Computed values

| Compound | Space group | Case | Method | Remark | E_surf [J/m^2] |
|---|---|---|---|---|---|
| (100) Cd3Sb2O8 surface | I41/a | - | r2SCAN | - | 1.13 |
| Y2Be2SiO7 | P-421m | (100) surface | r2SCAN | - | 1.43 |
| (100) RuSeS surface | P213 | - | r2SCAN | - | 1.13 |
| (101) Li5Ni4GaTi2O12 surface | C2 | - | r2SCAN | - | 0.92 |
| (101) TlAuS surface | Cmce | - | r2SCAN | - | 0.16 |
| (0001) LiNbB4 surface | P6/mmm | - | r2SCAN | - | 0.78 |
| SrCaAuSb | P4/nmm | (101) surface | r2SCAN | - | 0.52 |
| (121) ZnGaAlO4 surface | Imma | - | r2SCAN | may be polar | 1.73 |
| ScNb2MoC3H | P4/mmm | (001) surface | PBEsol | - | 1.87 |
| (100) Sc2TiS5 surface | C2 | - | r2SCAN | - | 0.23 |
| Zr3SeS5 | Pnma | (001) surface | r2SCAN+rVV10 | - | 0.26 |
| (100) NaCu3Hf2O6 surface | C2/m | - | r2SCAN | - | 0.81 |